Calculated properties

compound  functional  result
InAs/Al0.5625In0.4375As heterojunction on InP(110)  HSE06 with spin–orbit coupling  conduction band offset Ec(In0.4375Al0.5625As) − Ec(InAs) 0.659 eV; valence band offset Ev(InAs) − Ev(In0.4375Al0.5625As) 0.463 eV; computed bandgap of InAs 0.375 eV; computed bandgap of Al0.5625In0.4375As 1.50 eV
Fm-3m LiH(100) on R-3m Cs2O(10-14), fit 2  r2SCAN+rVV10  separation work 0.489 J/m^2; minimum distance across the interface d_min 1.88 Å; interfacial dipole shift 2.06 eV